Th2S3-type titanium(III) oxide [Pnma], Pb_{Ti} (site 2 of 2), substituted fraction x = 1/16 by r²SCAN → cell spin magnetic moment 0.000 μ_B, largest local spin magnetic moment μ_spin 0.001 μ_B
ScIn3Ga2N6 [P3m1], neutral V_{N} (site 3 of 6), 36 atoms per supercell by LDA (remark: doubtful: the moment doesn't fit the electron count, so bands are partly filled on this k-mesh) → cell spin magnetic moment 0.850 μ_B, largest local spin magnetic moment μ_spin 0.071 μ_B
GaAl2BP4 [P3m1], neutral Ga_{P} (next to 1 B), 32 atoms per supercell by r²SCAN (remark: doubtful: the moment doesn't fit the electron count, so bands are partly filled on this k-mesh) → cell spin magnetic moment 0.629 μ_B, largest local spin magnetic moment μ_spin 0.112 μ_B
Rh2O3(II)-type ferric oxide [Pbcn], Zn_{Fe}, substituted fraction x = 1/16 by r²SCAN (remark: doubtful) → cell spin magnetic moment 74 μ_B
BaScAsO5 [C2/c], neutral V_{Ba}, 32 atoms per supercell by N12 → cell spin magnetic moment 2 μ_B, largest local spin magnetic moment μ_spin 0.659 μ_B
CrAl [Fd-3m], neutral Cr-on-Al antisite, 32-atom cell by GGA-PBEsol (remark: doubtful) → cell spin magnetic moment 3 μ_B, largest local spin magnetic moment μ_spin 1.904 μ_B
AgAl3As2Se2 [P-4m2], Sn substituting for As, 1 in 8 by TASK (remark: doubtful) → cell spin magnetic moment 0.338 μ_B, largest local spin magnetic moment μ_spin 0.105 μ_B
Sr2LaInTe4 [P2/m], neutral V_{Te} (next to 1 In, 2 La and 3 Sr), 32 atoms per supercell by r2SCAN+rVV10 (remark: doubtful: the moment doesn't fit the electron count, so bands are partly filled on this k-mesh) → cell spin magnetic moment 0.817 μ_B, largest local spin magnetic moment μ_spin 0.112 μ_B